Computed values

## Pd2NiTe6 (C2/m)
r²SCAN-L results
electronic DOS in a window of about ±0.2 eV centered on the Fermi energy: 0.463 states/eV per atom

## ordered MoP0.75As1.25 (Cm), neutral O in an interstitial position, supercell size: 36 atoms, reference: pure elements
DFT-PBEsol results
E_f: -0.96 eV

## RuAg2O2F4 (C2/m)
DFT (LDA) results
electron effective mass m*: 3.08 mₑ

## Mg2Pd4AuBi (R-3m)
DFT-r2SCAN results
V/N: 17.1 Å^3/atom

## TaRh5Ga4 (P4/mmm), Cd on the Ga site (site 2 of 2), on 1 of 16 sublattice sites
DFT-HSE06 results
electronic DOS in a window of about ±0.4 eV centered on the Fermi energy: 0.248 states/eV per atom

## Li8N2Te (I41md), Se on the N site, on 1 of 8 sublattice sites
MS-PBEl results
remark: doubtful: it includes the strain energy of another functional's geometry
substitutional energy: -0.31 eV

## YbAu2Si2 (I4/mmm), (100) slab, thickness t = 8.5 Å
HSE03 results
calculated band gap Eg: 0.00 eV

## MoAl5 (P6322), W on the Al site (site 3 of 3), on 1 of 30 sublattice sites
DFT-PBEsol results
electronic DOS in a window of about ±0.4 eV centered on the Fermi energy: 0.305 states/eV per atom

## RbBiF6 (rubidium hexafluorobismuthate) (R-3), (11-20) slab, thickness t = 11.7 Å
TM results
calculated band gap Eg: 3.45 eV

## Ta2Rh2In, slab cut parallel to the (001) plane, thickness: approx. 8 Å, indexing: ordered cell, substitution: Mo for outermost Ta
MS-PBEl results
electronic DOS in a window of about ±0.2 eV centered on the Fermi energy: 1.401 states/eV per atom

## NbW2 (P-3m1), (10-10) slab, thickness t = 11.7 Å
DFT-r2SCAN results
mean NN distance: 2.655 Å
separation of the film's two opposite outermost atomic planes: 10.09 Å
smallest interatomic separation: 2.551 Å

## MgInSnBi (P4mm), (110) slab, thickness t = 7.3 Å
MGGAC results
E_vac − EF: 4.26 eV

## TaAu, slab cut parallel to the (101) plane, thickness ≈ 12 Å, indexed as {111} in the underlying cubic cell, Zr substituted for the outermost Ta
DFT-r2SCAN results
E_vac − EF: 4.20 eV

## Nb2Co8NiAl (P3m1), Fe on the Co site (site 4 of 4), on 1 of 24 sublattice sites
DFT-PBEsol results
a: 4.640 Å
unit cell dimension c: 7.517 Å
average bond length at the dopant site (12 nearest neighbors): 2.527 Å
relative change in mean atomic volume: 0.219 %

## Sc3NiC4 (Immm), (100) surface, 5.1 Å film
MACE-MPA-0 (machine-learned potential) results
γ_surf: 2.03 J/m^2

## CdZn2Se3 (I-4m2), neutral Cd interstitial, 30-atom cell, from the pure elements
DFT (LDA) results
remark: doubtful: it includes the strain energy of another functional's geometry
E_f: 2.07 eV

## Pt2CuAl3 (P-4m2), neutral Al monovacancy (next to 5 Al, 1 Cu and 4 Pt), supercell of 24 atoms
r²SCAN+SOC results
electronic DOS in a window of about ±0.4 eV centered on the Fermi energy: 0.371 states/eV per atom

## Hf3Au2CuAl3 (P31m), neutral Al-on-Hf antisite, 27-atom cell
DFT-r2SCAN results
average outward displacement of the defect's nearest neighbors: -0.009 Å
maximum change in position of a host atom: 0.085 Å

## Cs4Rb2SbBi (P-6m2), K on the Cs site (next to 1 Bi, 4 Cs, 3 Rb and 3 Sb), on 1 of 16 sublattice sites
DFT-HSE06 results
remark: doubtful: it includes the strain energy of another functional's geometry
substitutional energy: 0.07 eV

## Ti2MoAl, slab cut parallel to the (110) plane, ≈14 Å thick, Ti → Nb substitution at the outermost Ti sites
mBEEF results
electronic DOS in a window of about ±0.2 eV centered on the Fermi energy: 0.755 states/eV per atom

## Gd3YCu2O8 (Amm2)
DFT-r2SCAN results
formation energy per atom: -2.90 eV per atom

## rock-salt barium polonide
DFT-PBEsol results
bulk elastic modulus: 29 GPa

## SrYPt2P2 (P-3m1), (11-20) slab, thickness t = 8.2 Å
DFT (LDA) results
electronic DOS in a window of about ±0.2 eV centered on the Fermi energy: 0.640 states/eV per atom

## molybdic anhydride-II (P21/m), Bi on the Mo site, 25% Bi substitution
DFT (LDA) results
total spin magnetic moment of the cell: 0.993 μ_B

## SrRh2SiGe (P4/nmm), (110) slab, thickness t = 6.3 Å
optB86b-vdW results
E_vac − EF: 3.81 eV

## stibnite diantimony trisulfide, Ir on the Sb site (3-fold site), on 1 of 24 sublattice sites
mBEEF results
remark: doubtful: it includes the strain energy of another functional's geometry
substitutional energy: 1.10 eV

## alpha-V2O5 (Pmmn), Mn substituting for V, 1 in 8
DFT-r2SCAN results
calculated width of the largest electronic gap close to EF: 0.890 eV
calculated HOMO-LUMO gap: 0.830 eV
expt.: undoped V2O5 (Pmmn): band gap = 2.3 eV

## Ba2Zn (I4/mmm)
vdW-DF3-opt1 results
electronic DOS in a window of about ±0.2 eV centered on the Fermi energy: 1.052 states/eV per atom
⟨vF⟩: 3.996 10⁵ m/s

## Sr2NiCuP2 (P-6m2), (11-20) slab, thickness t = 4.0 Å
DFT-PBEsol results
E_vac − EF: 3.30 eV

## TiPt3S3Se5 (Cm), Bi substituting for Se (site 5 of 5), 1 in 10
r²SCAN+D3(BJ)-ATM results
substitutional energy: 0.87 eV

## Tl3Cu3Ta2S8 (P1)
DFT-HSE06 results
calculated width of the largest electronic gap close to EF: 2.883 eV
calculated HOMO-LUMO gap: 2.883 eV

## LaCu2GaSn (P4/nmm), (100) slab, thickness t = 10.9 Å
PBEsol+D3(BJ) results
calculated band gap Eg: 0.00 eV